First-principles data

tetragonal BaNi<sub>4</sub>In<sub>6</sub> [I-42m] by r²SCAN -> plasma frequency 1.34 eV, square root of the mean-square Fermi velocity 1.79 ×10⁵ m/s, figure of merit ρ<sub>0λ</sub> 55.4 ×10⁻¹⁶ Ω m², lowest plasma frequency ω<sub>p</sub> 1.19 eV, highest plasma frequency ω<sub>p</sub> in any direction 1.40 eV, resistivity–mean free path product along the best axis 51.5 ×10⁻¹⁶ Ω m²
monoclinic MgSn<sub>4</sub> [P2<sub>1</sub>/c] by r²SCAN -> ε<sub>2</sub> at 0.5 eV excluding the intraband (Drude) term 96, ε<sub>2</sub> at 0.75 eV excluding the intraband (Drude) term 88, ε<sub>2</sub> at 1 eV excluding the intraband (Drude) term 49, ε<sub>2</sub> at 1.25 eV excluding the intraband (Drude) term 34, ε<sub>2</sub> at 1.5 eV excluding the intraband (Drude) term 28, ε<sub>2</sub> at 2 eV excluding the intraband (Drude) term 27
monoclinic RhIrBr<sub>6</sub> [C2] by r2SCAN+rVV10 -> CBM effective mass 2.00 m_0
monoclinic BaCaNi [P2<sub>1</sub>/m] by r2SCAN+rVV10 (remark: elastically unstable) -> single-crystal elastic constant C46 0.8 GPa
monoclinic K<sub>2</sub>NaYBr<sub>6</sub> [P2<sub>1</sub>/c] by r2SCAN+rVV10 -> energy separation ΔE to the next valence band 0.00 eV
orthorhombic BaMo<sub>2</sub>O<sub>5</sub>(SeO<sub>3</sub>)<sub>2</sub> [Cmc2<sub>1</sub>] by r2SCAN + spin-orbit coupling -> spin splitting of the valence band 0.00 meV, conduction-band spin splitting Δ<sub>c</sub> 0.00 meV
YPd5S [P4/mmm] by r²SCAN -> modulus of rigidity (G) 39.0 GPa, Young's modulus 107 GPa, Poisson ratio 0.37, ρ 9.36 g cm⁻³, bulk modulus 139 GPa, universal elastic anisotropy index 0.75
tetragonal K<sub>2</sub>MoOCl<sub>5</sub> [I4mm] by HSE -> calculated band gap E<sub>g</sub> 2.99 eV
orthorhombic LiCa<sub>2</sub>Si<sub>3</sub> [Pnnm] by r²SCAN -> single-crystal elastic constant C44 32.3 GPa, single-crystal elastic constant C55 46.4 GPa, single-crystal elastic constant C66 34.2 GPa
tetragonal Sr<sub>2</sub>Au<sub>3</sub>InGe<sub>4</sub> [P-4m2] by r²SCAN -> electronic density of states N(E<sub>F</sub>) with SO coupling 0.25 per eV per atom
hexagonal Zr<sub>4</sub>SiC<sub>2</sub>S [P-6m2] by r²SCAN -> S quadrupolar coupling constant C<sub>Q</sub> (absolute value) 4.65 MHz, highest NQR transition frequency for S 2.33 MHz
tetragonal Ba<sub>2</sub>Zn<sub>3</sub>Ga<sub>5</sub> [P-4m2] by r²SCAN -> unscreened intraband plasma energy 4.67 eV, lowest bare plasma energy over all polarisations 3.63 eV, lowest plasmon excitation energy 11.53 eV, quasi-static Q<sub>LSPR</sub> (−ε<sub>1</sub>/ε<sub>2</sub>) at 633 nm 0.24, solar absorptivity of the opaque material 37 %, VLT (10 nm film) 22 %